First-principles data

Si(100) 2×1 with both atoms of every dimer bearing one Cl, etch step Cl(g) → Cl (on the site's own Si), with the surface's Ge-Si (the named bond) parted (the first reaction of Cl• near the Si-Ge back bond of (*Ge)(*Si)SiCl2; once the site has reacted with 1 Cl2; Ge in place of one of the site's Si neighbours), 1.18 nm² cell by r2SCAN+rVV10 (remark: includes the strain of a crowded layer; the saddle may be that of another motion) => Si-Cl distance at the transition state (a bond that the reaction forms) 3.39 Å, lower bound on the transition state's imaginary frequency 37 cm-1
hydroxylated α-quartz SiO2(0001) surface with a geminal silanol density of 9.7 OH/nm², etch step (*O)2SiF(OH) + HCl(g) → (*O)SiClF(OH) + *OH (HCl breaking the Si-O back bond), 1.44 nm² cell by r2SCAN+rVV10 (remark: the saddle covers only part of the step) => Si-Cl distance at the transition state (a bond that the reaction forms) 2.28 Å, O-H distance at the transition state (a bond that the reaction forms) 0.99 Å, Cl-H distance at the transition state (a bond that the reaction breaks) 2.54 Å, Si-O distance at the transition state (a bond that the reaction breaks) 1.88 Å, lower bound on the transition state's imaginary frequency 58 cm-1